Simulation summary

Ge3Ga3Sb3Se2S in P31m, #157 was studied in r²SCAN+D3(BJ), where its heat of formation equals -0.28 eV/atom. Within DFT-HSE06, rock-salt ZrN is found to have a N(E) within ~0.2 eV of E_F of 0.288 states/eV per atom and an average v_F of 11.72 10⁵ m/s.